| Compound | Case | Functional | Remark | Isotropic component of the ¹⁷⁷Hf hyperfine tensor [MHz] | Dipolar ¹⁷⁷Hf hyperfine coupling constant T (A∥ = a_iso + 2T) [MHz] |
|---|---|---|---|---|---|
| m-hafnium oxide | C dopant on an O site adjacent to a N dopant on an O site, charge 0, spin 1/2, on the O site with 4 Hf at a mean 2.20 Å and the O site with 3 Hf at a mean 2.08 Å, about C1 symmetry, nucleus: Hf with 5 O at 2.02 to 2.40 Å, 1 N at 2.09 Å and 1 C at 2.17 Å, 2.17 Å from the atom with the most spin | PBEsol on HSE06 geometries | this charge is never the stable one; the isotropic part lacks core polarization | -10.4 | 0.38 |